Computed values

formula & symmetry & system & theory & remark & result \\
\hline
ordered Ga$_{0.125}$Al$_{0.875}$N & Cm, #8 & point defect Ta$_{\mathrm{Ga}}$, atomically ordered alloy & r²SCAN & - & distance from the Ta atom to its nearest neighbour, N (charge +2) 1.95 Å; displacement of the Ta atom from the lattice site (charge +2) 0.05 Å; distance from the Ta atom to its nearest neighbour, N (charge +1) 1.97 Å; displacement of the Ta atom from the lattice site (charge +1) 0.17 Å; distance from the Ta atom to its nearest neighbour, N (charge 0) 2.04 Å; displacement of the Ta atom from the lattice site (charge 0) 0.31 Å \\
Ti(CH$_{3}$)F$_{3}$* + H* → TiF$_{3}$* + CH$_{4}$* over the Al-terminated γ-TiAl (110) surface & - & - & harmonic transition-state theory on r2SCAN+rVV10//rev-vdW-DF2 & the same calculation in rev-vdW-DF2 missed its lab check on barriers; the energy of spin polarization is rev-vdW-DF2's; a much lower path may exist; the slab's lower magnetic state isn't used & log10 of the backward rate constant in s⁻¹ (300 °C, per site at unit coverages) 4.6 \\